Computed values

| compound | case | theory | remark | result |
|---|---|---|---|---|
| a-Al2O3/a-InGaZn4O7 stack | interstitial H (charge +1; 6.9 Å into the amorphous InGaZn4O7 from the interface; nearest its centre are H at 0.0 Å, O at 1.0 Å and O at 2.1 Å) in a stack | PBEsol on HSE06 geometries | atoms' shifts narrowly missed their lab check; one small model of the interface; atoms move off their sites | initial-state Zn 2p XPS shift produced by the defect at a single atomic site 2.9 Å from its center 0.82 eV; initial-state Zn 2p XPS shift produced by the defect at a single atomic site 3.1 Å from its center 0.12 eV; initial-state In 3d XPS shift produced by the defect at a single atomic site 3.3 Å from its center 0.18 eV; initial-state Zn 2p XPS shift produced by the defect at a single atomic site 3.4 Å from its center 0.22 eV |
| the reaction cyclo[C(CH2O)CHCHCHCH]* → cyclo[C(CHO)CHCHCHCH]* + H* on Pt(111) | - | RPBE//rev-vdW-DF2 | - | transition-state energy relative to the adsorbed reactant 0.45 eV |